With r2SCAN+rVV10, we obtain for a Ti substitutional on Nb (Ti_Nb) in tetragonal NbW3 (P42/mmc) (sublattice concentration 1/8) a substitutional energy of -0.1 eV.
Calculations on Ge substituting for Ga in GaI2 (C2/m) (1 in 8) with SevenNet-0 (machine-learned potential) (remark: doubtful: it includes the strain energy of another functional's geometry) yield a substitutional energy of 0.9 eV.
With DFT (r2SCAN), we obtain for a Ca substitutional on La (Ca_La) (9-fold site) in monoclinic Ge3La2Pt2 (P21/m) (sublattice concentration 1/8) a substitutional energy of 0.9 eV.
Calculations on Hf substituting for Pu in PuH3 (P63/mmc) (1 in 6) with PET-OMat-S (machine-learned potential) yield a substitutional energy of 0.0 eV.